DFT results

Crystal  Symmetry  Case  Functional  Remark  Result
alpha-Al2O3  R-3c  Hf on Al's site next to Mg on Al's site, in its lowest form at each charge  r2SCAN meta-GGA  not checked against measurements  V_rel (q = -1, EF = VBM) 16.0 Å^3; relaxation volume ΔV_rel of the -1 charge state, Fermi energy at the conduction band edge 8.0 Å^3
4H-silicon carbide  -  aluminum replacing silicon neighboring oxygen in an interstitial position, energetically preferred configuration in each charge state  HSE06 hybrid DFT  not checked against measurements  V_rel (q = +1, EF = VBM) 12.6 Å^3; relaxation volume ΔV_rel of the +1 charge state, Fermi energy at the conduction band edge 12.9 Å^3; strain derivative of the defect formation energy, dE_f/dε, for biaxial tension in the (001) plane, q = +1, EF at the VBM -319 meV/%; dE_f/dε for uniaxial stress ∥ [100] (ε > 0 in tension, q = +1, EF = E_VBM, min. over orientations) -144 meV/%; maximum strain derivative of the defect formation energy over orientations, uniaxial tension along [100], charge state +1, Fermi level at the VBM -91 meV/%
monoclinic hafnium oxide  P21/c  sulfur replacing oxygen neighboring copper in an interstitial position, energetically preferred configuration in each charge state  HSE06 hybrid DFT  not checked against measurements  V_rel (q = +2, EF = VBM) 12.3 Å^3; relaxation volume ΔV_rel of the +2 charge state, Fermi energy at the conduction band edge 12.4 Å^3
monoclinic ZrO2  P21/c  C on O's site next to Si on Zr's site, in its lowest form at each charge  DD-r²SCAN  not checked against measurements  V_rel (q = +3, EF = VBM) -1.0 Å^3; relaxation volume ΔV_rel of the +3 charge state, Fermi energy at the conduction band edge -0.1 Å^3